Computed values

Calculations on Mg3GeC2N6 [C2/m] with LDA (remark: doubtful: it includes the strain energy of another functional's geometry) yield an enthalpy of mixing ΔH_mix from the R-3m end members MgCN2 and MgGeN2 of 224.4 meV atom⁻¹.
Calculations on Mg3Ge2CN6 [C2/m, monoclinic] with optB88-vdW (remark: doubtful: it includes the strain energy of another functional's geometry) yield an enthalpy of mixing ΔH_mix from the R-3m end members MgCN2 and MgGeN2 of 294.8 meV atom⁻¹.